DFT results

Formula, Space group, Functional, Density [g/cm³], Cohesive energy [eV/atom]
La2MnCrO6, P21/c, r2SCAN meta-GGA, 6.70, 6.25